Computed values

formula; system; functional; remark; energy of the -2/-3 transition level relative to the valence-band edge of In0.5Ga0.5As [eV]
near-interface As vacancy at Al2O3 on cation-terminated In0.5Ga0.5As(001); 4.9 Å into the In0.5Ga0.5As from interface 1, the upper cation-terminated (001) face of In0.5Ga0.5As against Al2O3, site bonded to 2 Ga + 2 In; TASK; "one site in one model; one charge is only metastable; the defect moves or rebonds away from this site; includes a wider rearrangement of the stack; the same calculation in HSE06 missed its lab check"; 0.97